DFT results

We ran PBEsol on hexagonal LaInGe (lanthanum indium germanide) in P6$_{3}$/mmc, #194 and found that its ΔE$_{f}$ is -0.59 eV per atom.
We ran LDA on tetragonal YScGa$_{2}$N$_{4}$ (yttrium scandium gallium nitride) in P4mm, #99 and found that its ΔE$_{f}$ is -1.19 eV per atom.
We ran PET-OMat-S (machine-learned potential) on TiHfCN in P4/mmm and found that its ΔE$_{f}$ is -1.39 eV per atom.
In experiments on CdSe (P63mc), the formation enthalpy is -32.6 kcal/mol (300 K). When cadmoselite (cadmium selenide) is calculated with PET-OMAD-S (machine-learned potential), the ΔE$_{f}$ is -0.57 eV per atom.
We ran PBEsol on rhombohedral ordered AlAs$_{0.5}$P$_{0.5}$ in R-3m, #166 and found that its ΔE$_{f}$ is -0.30 eV per atom.
In experiments on Li3Bi (Fm-3m), the formation enthalpy is -55.5 kcal/mol (298 K). We ran MACE-MPA-0 (machine-learned potential) on cubic lithium bismuthide in Fm-3m, #225 and found that its ΔE$_{f}$ is -0.54 eV per atom.
When ScYAl2N4 in R3m is calculated with PBE (remark: doubtful: it includes the strain energy of another functional's geometry), the ΔE$_{f}$ is -1.32 eV per atom.
When tetragonal TiMoGe$_{2}$ (titanium molybdenum germanide) in P4mm, #99 is calculated with PBEsol, the ΔE$_{f}$ is -0.36 eV per atom.